formula	case	functional	remark	initial-state In 1s core-level shift (CLS) from the mean In binding energy in the defect-free film [eV]	defect-induced initial-state shift in the In 1s binding energy of the same atom [eV]
amorphous InGaZnO4 of low density (4.75 g/cm³)	In atom (bonded to 5 O; 2.83 Å from the defect) at interstitial H (charge +1; as a hydroxyl; nearest metals Ga at 2.5 Å, In at 2.8 Å, In at 2.9 Å, In at 3.0 Å and In at 3.0 Å)	DFT-r2SCAN	not checked against measurements; a learned potential made the glass; includes a lasting rearrangement of the glass; without the cell's charged background, about 0.2 eV higher per unit of positive charge; with the core hole its sign may differ	0.17	0.24
amorphous In-Zn mixed oxide with a molar In-to-Zn ratio of 1:1	In atom (with a share of the trapped electrons; neighbours O at 2.18, 2.21, 2.27, 2.35 and 2.41 Å; nearest metal Zn at 2.71 Å; 2.0 Å from the defect) at an O vacancy (charge 0; the missing O was bonded to 2 In and 3 Zn; nearest metals Zn at 1.7 Å, In at 2.0 Å, Zn at 2.2 Å, Zn at 2.6 Å and In at 2.6 Å)	DFT-r2SCAN	not checked against measurements; a learned potential made the glass; with the core hole its sign may differ	0.27	0.15